## cadmium silicon arsenide (CdSiAs2) (P-4m2, #115)
SOGGA results
density of states within about 0.4 eV of the Fermi energy: 0.164 states/eV per atom

## AlNbZrC (P-6m2, #187), (11-20) slab, film thickness 4.8 Å
HSE06 results
work function φ: 3.54 eV

## PtSbSe (Pmn21, #31), (010) slab, film thickness 20.7 Å
HSEsol results
work function φ: 4.43 eV

## La2Au4GaSi3 (P-4m2), neutral Au vacancy (site 3 of 3), 30-atom cell
optB86b-vdW results
density of states within about 0.4 eV of the Fermi energy: 0.411 states/eV per atom

## InGa3Se2S2 (Cm, #8)
rev-vdW-DF2 results
direction-averaged hole mass mh (harmonic mean): 0.260 mₑ

## Zn3Cd2S5 (Cm, #8), (010) slab, film thickness 3.9 Å
HISS results
theoretical min. direct gap: 3.973 eV

## Pb2AsI (R3m, #160), P_As defect, 1-in-7 replacement
PBEsol results
ΔE_sub: 0.12 eV

## potassium aurate (KAuO2) (Cmcm, #63), (100) slab, film thickness 4.3 Å
PBEsol results
ionization energy: 3.59 eV